Calculated properties

With TPSS, we obtain for Ba2CaMgN8 (C2) (remark: doubtful: it includes the strain energy of another functional's geometry) a ΔE$_{mix}$ vs. C2 BaCaN$_{4}$ and C2 BaMgN$_{4}$ of 29.67 meV/atom.